Calculated properties

We ran ωB97M-V//r2SCAN+rVV10 on the etch step (*Si)3SiH + NH3(g) → (*Si)2SiH(NH2) + *SiH (NH3 breaking the Si-Si back bond) on Si(111) with every top Si atom bearing a single H (A = 1.15 nm² per surface cell) (remark: not checked against measurements) and found that its E$_{ads}$ of the reactant prior to reaction (more negative = stronger binding) is -0.14 eV, its reaction energy referenced to the separated reactants is 0.52 eV and its energy of reaction at the most stable site found, referenced to the separated reactants is 0.47 eV.